## sublimation Ti2(hmds)2(C3H9NSi)2(NMe2)2(s) → Ti2(hmds)2(C3H9NSi)2(NMe2)2(g) (C3H9NSi has SMILES C[Si](C)(C)[N-2]), molecular crystal, space group C2/c, 2 formula units per primitive cell
PBE0-D4//rev-vdW-DF2 results
remark: the same calculation in rev-vdW-DF2 missed its lab check on differences between like compounds
static sublimation energy (no vibrations): 145.7 kJ/mol
sublimation enthalpy at 298 K (estimated as the static energy minus 2RT): 140.8 kJ/mol
D4 dispersion part of the static sublimation energy: 175.7 kJ/mol